| Compound | Space group | System | Functional | Remark | Result |
|---|---|---|---|---|---|
| PtPd3Ni2Si3 | Amm2, #38 | - | PBEsol | - | lattice constant a 3.524 Å; lattice constant b 10.56 Å; lattice constant c 6.274 Å; density 10.19 g/cm³; mean distance to the nearest neighbour 2.356 Å; shortest distance between two atoms 2.300 Å |
| MgO | - | (0001) film, about 11 Å thick, with Zn for the outermost Mg | MS2 | - | electron affinity 3.80 eV |
| SnPbSi4Ge6 | Cm | (010) surface, 12.2 Å film | PBEsol | - | mean distance to the nearest neighbour 2.460 Å; distance between the film's outermost nuclei 11.54 Å; shortest distance between two atoms 2.386 Å |
| ScGaTa2O8 | Cm, #8 | - | SevenNet-0 (machine-learned potential) | - | elastic Debye temperature 350.6 K |
| NaLiCl2 | P4/mmm | - | r²SCAN | doubtful: the cell and its end members may not have kept one structure | energy of mixing from NaCl and LiCl in the Fm-3m structure 34.91 meV/atom |
| HfTa2C3 | I4/mmm, #139 | substitutional O impurity at the C site (next to 4 Hf and 2 Ta), sublattice concentration 1/15 | PBEsol | - | lattice constant a 3.172 Å; lattice constant c 13.51 Å; mean distance from the doped site to its 6 nearest neighbours 2.324 Å; change in volume per atom 0.183 % |
| TiRuO4 | P-421m, #113 | (1 0 0) slab, 9.3 Å thick | PBE | - | surface energy 1.06 J/m² |
| NbSnS2Se2 | Pm | sheet, 3 layers | PBE+D3(BJ) | - | work function 5.39 eV |
| CoAg2Cu | Cm, #8 | neutral Cu-site vacancy (next to 5 Ag, 2 Co and 5 Cu), 24-atom supercell, referenced to the pure elements | vdW-DF | doubtful: it includes the strain energy of another functional's geometry | formation energy 0.53 eV |
| Na2Au | I4/mcm, #140 | substitutional Ag impurity at the Na site, sublattice concentration 1/16 | PBE | doubtful: it includes the strain energy of another functional's geometry | substitution energy 0.41 eV |
| Ag8SO3 | F-43m, #216 | - | LDA | - | hole mass (harmonic mean over directions) 0.433 m_e |
| rhombohedral antimony | R-3m, #166 | (0001) slab, 3.7 Å thick | PBEsol | - | calculated smallest direct gap 0.940 eV |
| SnSi2Ge3 | Cm, #8 | neutral interstitial H, 36-atom supercell, referenced to the pure elements | LDA | doubtful: it includes the strain energy of another functional's geometry | formation energy 1.17 eV |
| ordered Sc0.5Al0.5N | P4/mmm, #123 | (1 1 0) slab, 8.6 Å thick | PBEsol | - | mean distance to the nearest neighbour 2.067 Å; distance between the film's outermost nuclei 6.550 Å; shortest distance between two atoms 1.974 Å |
| Si | I-43m | neutral F interstitial, 46-atom cell, from the pure elements | PBE | - | formation energy -2.19 eV |
| Ta2NbC3 | Immm, #71 | (0 0 1) slab, 9.5 Å thick | MS2 | doubtful: it includes the strain energy of another functional's geometry | surface energy 3.60 J/m² |